DFT results

Sr2NiRh2 (space group Cmce) by DFT-r2SCAN -> cell volume per atom 22 Å³ per atom
Mg8PtSi2 (space group C2/m) by DFT-r2SCAN -> heat of formation -0.2 eV/atom
La3CBi (space group Pm-3m) by r²SCAN+rVV10 -> average Bader charge of La 1.28 e, average Bader charge of C -2.01 e, average Bader charge of Bi -1.82 e
ZrAu4 (space group Pnma) by DFT-r2SCAN -> electric field gradient Vzz at Zr -1.57 ×10²¹ V/m², asymmetry parameter of the electric field gradient at Zr 0.56, magnitude of CQ(Zr) 6.70 MHz, highest nuclear quadrupole resonance frequency of zirconium 1.91 MHz
C2H8Fe2N8O7S4 (space group P-1) by r²SCAN+rVV10 -> heat of formation -0.4 eV/atom
Ti8V2Fe (space group C2/m) by DFT-r2SCAN -> intraband plasma frequency 2.10 eV, rms Fermi velocity ⟨v_F²⟩^(1/2) 2.08 ×10⁵ m/s, resistivity–mean free path product (ρλ) 25.7 ×10⁻¹⁶ Ω m², lowest plasma frequency ωp 1.85 eV, ħω_p (max) 2.30 eV, best-axis ρλ 21.8 ×10⁻¹⁶ Ω m²
Cu3TiTe2Se2 (space group Cmm2) by DFT-r2SCAN -> Cu 3d PDOS per atom integrated over occupied states 9.7, barycentre of the filled part of the Cu 3d band referenced to the Fermi energy -2.33 eV, Ti 3d PDOS per atom integrated over occupied states 2.9, barycentre of the filled part of the Ti 3d band referenced to the Fermi energy -1.95 eV, Te 5s PDOS per atom integrated over occupied states 1.8, barycentre of the filled part of the Te 5s band referenced to the Fermi energy -11.09 eV
Sr2AuGa2 (space group C2/m) by DFT-r2SCAN -> heat of formation -0.6 eV/atom
Y4TiCo5 (space group P4/mmm) by DFT-r2SCAN -> partial DOS of Y 4d states at EF per eV and Y atom 0.40, partial DOS of Ti 3d states at EF per eV and Ti atom 0.64, partial DOS of Co 3d states at EF per eV and Co atom 0.22
CrNpCl6 (space group C2/m) by r²SCAN+U+rVV10 -> Cr local moment 2.88 μB, Np local moment 3.55 μB
Mg2VGa3 (space group Cmcm) by DFT-r2SCAN -> ρλ along the worst axis 46.0 ×10⁻¹⁶ Ω m²
Ba6Sr3Pd (space group R-3m) by DFT-r2SCAN -> modulus of rigidity (G) 5.7 GPa, modulus of elasticity 14.3 GPa, Poisson ratio 0.27, calculated density 3.40 g/cm3, bulk modulus B 10.4 GPa, elastic anisotropy index Aᵁ 0.58
HgInZrI6 (space group P312) by DFT-HSE06 -> calculated minimum vertical gap between the valence and conduction bands 0.56 eV, calculated band gap in the presence of spin-orbit coupling 0.42 eV
CaPt5Sb (space group R-3) by DFT-r2SCAN -> heat of formation -0.6 eV/atom
LuPtAl (space group Pnma) by DFT-r2SCAN -> cell volume per atom 19 Å³ per atom
γ-palladous chloride by r²SCAN+rVV10 -> stiffness coefficient c11 31.6 GPa, stiffness coefficient c12 15.4 GPa, stiffness coefficient c13 29.1 GPa, stiffness coefficient c22 27.0 GPa, stiffness coefficient c23 21.6 GPa, stiffness coefficient c33 122 GPa
Mn3Ni4Ga (space group I4/mmm) by DFT-r2SCAN -> real part ε1 of the complex permittivity for 633 nm light -0.26, absorptive part ε2 of the complex permittivity for 633 nm light 15
ZrRh3Ge2 (space group P63/mmc) by DFT-r2SCAN -> density of states at the Fermi level 0.29 per eV per atom
ScMn2 (space group Fd-3m) by DFT-r2SCAN -> heat of formation -0.1 eV/atom
AgPd(SO4)2 (space group P-1) by DFT-r2SCAN -> average QTAIM atomic volume of Ag 19.1 Å^3, average QTAIM atomic volume of Pd 12.4 Å^3, average QTAIM atomic volume of S 3.5 Å^3, average QTAIM atomic volume of O 13.1 Å^3
RbLaSeS (space group R3m) by r²SCAN+rVV10 -> average Bader charge of Rb 0.79 e, average Bader charge of La 1.89 e, average Bader charge of Se -1.32 e, average Bader charge of S -1.37 e
TaVNiIr (space group Pmmm) by DFT-r2SCAN -> reflectance at a wavelength of 450 nm 55 %, reflectance at a wavelength of 550 nm 60 %, reflectance at a wavelength of 633 nm 60 %, reflectance at a wavelength of 650 nm 60 %
zinc germanium dinitride (space group P21/c) by DFT-r2SCAN -> magnitude of CQ(Ge) 27.3 MHz, highest nuclear quadrupole resonance frequency of germanium 4.50 MHz
Ca3Zn8In3 (space group Immm) by DFT-r2SCAN -> heat of formation -0.3 eV/atom